orthorhombic PtSi (Pnma), Mo substituting for Pt, 1 in 16 | r2SCAN+SOC (remark: doubtful: it includes the strain energy of another functional's geometry) | substitution energy E_sub 0.63 eV
Sc4AsTe3 (Cmmm), aluminum dopant on an arsenic site, 1/4 substitution | DFT (LDA) (remark: doubtful: it includes the strain energy of another functional's geometry) | substitution energy E_sub 2.81 eV
Ga3BP4 (P-4m2), zinc dopant on a gallium site (site 2 of 2), 1/12 substitution | GAM | substitution energy E_sub 1.07 eV
enargite (Cu3AsS4), nickel dopant on a copper site (site 1 of 2), 1/12 substitution | DFT-HSE06 | substitution energy E_sub 1.08 eV